According to HSE06 on r2SCAN+rVV10 geometries, a 5-layer stack of BN in Ab Bc Cb Bc Cb stacking (sites lettered from the bottom, anions in capitals) (remark: not checked against measurements) has a conduction band minimum at M relative to the top vacuum level of -1.048 eV, a CBM weight on layer 1 from the bottom of 6 %, a CBM weight on layer 2 from the bottom of 23 %, a CBM weight on layer 3 from the bottom of 39 %, a CBM weight on layer 4 from the bottom of 25 % and a CBM weight on layer 5 from the bottom of 6 %.
At the rev-vdW-DF2 with spin-orbit coupling level, a 5-layer stack of MoS2 in AbA BcB CaC AbA CaC stacking (sites lettered from the bottom, anions in capitals) (remark: not checked against measurements) shows an E<sub>CBM</sub>(0.56 Γ→K) − E<sub>vac</sub> (top side) of -4.628 eV, a CBM weight on layer 1 from the bottom of 30 %, a CBM weight on layer 2 from the bottom of 39 %, a CBM weight on layer 3 from the bottom of 22 %, a CBM weight on layer 4 from the bottom of 7 % and a CBM weight on layer 5 from the bottom of 2 %.
According to rev-vdW-DF2 with spin-orbit coupling, a 5-layer stack of WS2 in AbA CaC BcB CaC AbA stacking (sites lettered from the bottom, anions in capitals) (remark: not checked against measurements) has an E<sub>CBM</sub>(0.53 Γ→K) − E<sub>vac</sub> (top side) of -4.474 eV, a CBM weight on layer 1 from the bottom of 5 %, a CBM weight on layer 2 from the bottom of 22 %, a CBM weight on layer 3 from the bottom of 44 %, a CBM weight on layer 4 from the bottom of 22 % and a CBM weight on layer 5 from the bottom of 5 %.
At the rev-vdW-DF2 with spin-orbit coupling level, a 5-layer stack of WSe2 in AbA BcB CaC AcA CbC stacking (sites lettered from the bottom, anions in capitals) (remark: not checked against measurements) shows an E<sub>CBM</sub>(0.56 Γ→K) − E<sub>vac</sub> (top side) of -4.193 eV, a CBM weight on layer 1 from the bottom of 30 %, a CBM weight on layer 2 from the bottom of 40 %, a CBM weight on layer 3 from the bottom of 24 %, a CBM weight on layer 4 from the bottom of 6 % and a CBM weight on layer 5 from the bottom of 1 %.